HoVO3 (Pnma) / Boltzmann equation in r2SCAN+U / proportion of κ_lat due to intermode phonon tunnelling at 300 K (Boltzmann transport, r²SCAN+U) 6.61 % / r2SCAN+U BTE mode-averaged phonon linewidth normalized by frequency at 300 K 1.87 %
(100)-oriented monoclinic Cd2Ge2As3P surface (C2, no. 5) / r2SCAN / surface energy 0.69 J m⁻²
hexagonal Sc2SbTe (P6_3/mmc, no. 194) / r2SCAN / volume 25.6 Å³/atom
monoclinic Ge2Te3 (C2/c, no. 15) / HSEsol / formation enthalpy -0.04 eV/atom
hexagonal scandium monoselenide (P6_3/mmc, no. 194) / r2SCAN / shear modulus μ 53 GPa / Young's modulus 131 GPa
orthorhombic GaAl4Sb5 (Imm2, no. 44) / evGW0 from r2SCAN / Eg^dir (evGW₀) 2.00 eV; vs expt.: Al0.8Ga0.2Sb (alloy, F-43m): band gap 1.49 eV (300 K, cast ingot, p-type 8.6e17 to 2.8e18 cm-3, optical)
orthorhombic CuGa3 (Immm, no. 71) / anisotropic Eliashberg theory in r2SCAN / anisotropic Eliashberg Tc (r2SCAN) 2.2 K
orthorhombic bismuthyl iodate (Pca2_1, no. 29) / r2SCAN+D4 / net spin moment 0.00 Bohr magnetons per atom
(112)-oriented tetragonal Hf4AlP surface (P4/mcc, no. 124) / r2SCAN / work function Φ 3.69 eV
RbNa7Co2O6 (C2/m) / r2SCAN+U / formation enthalpy -1.42 eV/atom
(111)-oriented monoclinic barium disulfide surface (C2/c, no. 15) / r2SCAN+rVV10 / surface energy 0.47 J m⁻²
rutile ZnF2 (P42/mnm) / r2SCAN0, of the electrons alone, at long wavelengths / birefringence magnitude 0.029 / refraction index 1.496; vs expt.: refractive index 1.497 (rutile, single crystal)
(001)-oriented beta-hafnium molybdate surface / r2SCAN / surface energy 0.59 J m⁻²
Ba3CeTe7 (Imm2) / r2SCAN+rVV10 / κL along a at 300 K (BTE, r2SCAN) 0.74 W m-1 K-1 / lattice thermal cond. κ_latt ∥ b (T = 300 K, r2SCAN, Boltzmann eq.) 0.51 W m-1 K-1 / c-axis lattice thermal conductivity at 300 K from the Boltzmann transport equation with r2SCAN 0.55 W m-1 K-1 / Λ50 at 300 K (phonon BTE, r2SCAN) 9.4 nm / directionally averaged lattice thermal conductivity κl at 300 K for a monoisotopic composition (Peierls–Boltzmann equation, r2SCAN) 0.60 W m-1 K-1 / four-phonon contribution to the total scattering rate of heat-carrying phonons at 300 K (BTE, r2SCAN) 17.6 %
tetragonal magnesium germanium diphosphide (I-42d, no. 122) / r2SCAN, quasi-harmonic to first order / direction-averaged linear expansion coefficient αL(300 K) computed with the r2SCAN functional 4.7 ×10⁻⁶ K⁻¹ / average linear thermal expansion coefficient from 300 to 1000 K calculated with r2SCAN 5.6 ×10⁻⁶ K⁻¹ / mode-averaged Grüneisen parameter at 300 K calculated with the r²SCAN functional 0.60 / αV BT (300 K, r²SCAN) 0.98 MPa/K / axial thermal expansivity along a at T = 300 K from r²SCAN 6.9 ×10⁻⁶ K⁻¹ / linear thermal expansion coefficient along the b axis at 300 K (r2SCAN) 6.9 ×10⁻⁶ K⁻¹
(103)-oriented tetragonal Sc3TiNi4 surface (P4/mmm, no. 123), NSP calculation / r2SCAN / surface energy 1.65 J m⁻²
(110)-oriented zincblende gallium bismide surface / r2SCAN+rVV10 / surface energy 0.53 J m⁻²
B1 strontium monotelluride / r2SCAN / largest principal value of the r2SCAN BTE lattice thermal conductivity tensor at 300 K 9.95 W m-1 K-1
SnSb3 (Im-3m) / r2SCAN+rVV10 / net spin moment 0.00 Bohr magnetons per atom
Mg2Pd3Sb (P-3m1) / r2SCAN / volume 16.6 Å³/atom
RhSbSe (P213) / a thermal average over PBEsol's bands (fitted to HSE06's, with spin-orbit coupling) / valence-band conductivity effective mass based on HSE06 bands 0.348 m₀
orthorhombic LuGaO3 / HSE06 / computed direct band gap 5.72 eV / computed Eg^SOC 5.69 eV / ρ 9.08 g/cm3 / energy above the lowest-energy combination of other phases 48 meV per atom; vs expt.: LuGaO3 (phase not stated): density 8.8 g/cm³
(11-3)-oriented monoclinic Ba8Bi4O3 surface (C2, no. 5) / r2SCAN+rVV10 (remark: may be polar) / surface energy 0.44 J m⁻²
WRu3 (P63/mmc) / r2SCAN / ρ 14.40 g/cm3 / energy above the lowest-energy combination of other phases -3 meV per atom / cohesive energy per atom 6.77 eV/atom / DOS(EF) 1.00 per eV per atom
(311)-oriented cubic AgCr2Te4 surface (Fd-3m, no. 227) / r2SCAN / work function Φ 5.13 eV
Ca2La2O5 (Cmce) / HSE06 / volume 14.7 Å³/atom
cubic ScCo3C (Pm-3m, no. 221) / r2SCAN / ρ 6.90 g/cm3 / energy above the lowest-energy combination of other phases 84 meV per atom / cohesive energy per atom 5.34 eV/atom / DOS(EF) 0.45 per eV per atom
(210)-oriented tetragonal Ta4FeGa surface (P4/mcc, no. 124) / r2SCAN / work function Φ 4.09 eV
orthorhombic Ba3MgTl (Cmcm, no. 63) / r2SCAN+rVV10 / formation enthalpy -0.26 eV/atom
tetragonal yttrium nickel borocarbide (I4/mmm, no. 139), wavelength: 633, thickness: 10 / PBEsol / volume-normalized absorption cross-section of a small spherical particle in water, averaged over λ = 400–700 nm 17.2 μm² per μm³ / volume-normalized absorption cross-section of a small spherical particle in water, averaged over λ = 700–1350 nm 6.8 μm² per μm³ / ⟨ε2^inter⟩ (λ = 800–2500 nm) 22.0
hexagonal ScGaO3 (P6_3cm, no. 185) / Boltzmann equation in r2SCAN / fractional contribution of intermode tunnelling to κph at T = 300 K from the phonon Boltzmann equation in r2SCAN 6.24 % / ratio of largest to smallest principal lattice thermal conductivity at 300 K from the phonon Boltzmann equation at the r²SCAN level 1.04 / lattice thermal conductivity along the least conductive direction at 300 K (r2SCAN) 12.85 W m-1 K-1 / r2SCAN BTE mode-averaged phonon linewidth normalized by frequency at 300 K 1.74 % / average κL at 300 K (BTE, r2SCAN) 13.03 W m-1 K-1
cubic NiZnSb (F-43m, no. 216) / r2SCAN / volume 17.0 Å³/atom